Task: estimate the GFN1-xTB (tight binding) result for a neutral germanium vacancy defect (site 4 of 6) in Ge$_{6}$Si$_{3}$Sn (R3m) (30-atom cell).
Answer: density of electronic states g(E) within roughly 0.4 eV on either side of the Fermi level 0.280 states/eV per atom